Computed values

crystal & case & functional & remark & NQCC C_Q for ¹⁷O [MHz] & EFG tensor asymmetry \\
\hline
a-InGaZnO4 obtained at a quenching rate of 3 K ps⁻¹ & O atom (bonded to 1 In, 1 Ga and 2 Zn; 2.96 Å from the defect) at an O vacancy holding one H (charge +1; as H on metal; the missing O was bonded to 2 In, 1 Ga and 1 Zn; nearest metals Ga at 1.6 Å, Zn at 2.0 Å, In at 2.2 Å, In at 2.6 Å and Zn at 3.3 Å) & r2SCAN meta-GGA & such values missed their lab check; a learned potential made the glass & 2.03 & 0.24 \\